First-principles data

formula  method  remark  result
the reaction Ir(cyclo[C(CHCH3)CHCHCHCH])* → Ir* + cyclo[C(CHCH3)CHCHCHCH]* on Ir(111)  optB88-vdW//rev-vdW-DF2  the same calculation in rev-vdW-DF2 missed its lab check  activation barrier relative to the adsorbed reactant 1.17 eV
gas-phase reaction SiH3(NEtMe) → SiH2 + HNEtMe  transition-state theory on PBE0-D3(BJ)  not checked against measurements; the saddle lies below the separated products  log10 of the first-order rate coefficient at the high-pressure limit, in s⁻¹, at 200 °C -15.8; log10 of the first-order rate coefficient at the high-pressure limit, in s⁻¹, at 300 °C -10.7; log10 of the first-order rate coefficient at the high-pressure limit, in s⁻¹, at 400 °C -7.2